RPBE//rev-vdW-DF2 run on the reaction Ir(hfac)(CO)2(g) + 5/2 O2(g) → Ir(s) + 5/2 CF2O(g) + 2 CO2(g) + 5/2 CO(g) + HF(g), hfac: hexafluoroacetylacetonate (remark: this method missed its lab check, putting depositions too far uphill) finished: electronic contribution to the reaction energy = -9.07 eV, reaction free energy ΔG(T = 200 °C, pi = 1 bar for each gas) = -12.64 eV, reaction free energy ΔG(T = 300 °C, pi = 1 bar for each gas) = -13.34 eV, reaction free energy ΔG(T = 400 °C, pi = 1 bar for each gas) = -14.03 eV
rev-vdW-DF2 run on reaction ScCp2Cl(g) + SiH3CH3(g) → ScSi(s) + 29/14 CpH(g) + 9/14 CH4(g) + HCl(g) (remark: this method missed its lab check, putting depositions too far uphill) finished: electronic contribution to the reaction energy = 2.60 eV, reaction free energy ΔG(T = 200 °C, pi = 1 bar for each gas) = 1.57 eV, reaction free energy ΔG(T = 300 °C, pi = 1 bar for each gas) = 1.35 eV, reaction free energy ΔG(T = 400 °C, pi = 1 bar for each gas) = 1.14 eV
rev-vdW-DF2 run on reaction Ni(CH2CHCH2)Cp(g) + 8 NH3(g) → Ni(s) + 8 HCN(g) + 13 H2(g) (remark: this method missed its lab check, putting depositions too far uphill) finished: electronic contribution to the reaction energy = 15.88 eV, reaction free energy ΔG(T = 200 °C, pi = 1 bar for each gas) = 5.36 eV, reaction free energy ΔG(T = 300 °C, pi = 1 bar for each gas) = 3.78 eV, reaction free energy ΔG(T = 400 °C, pi = 1 bar for each gas) = 2.17 eV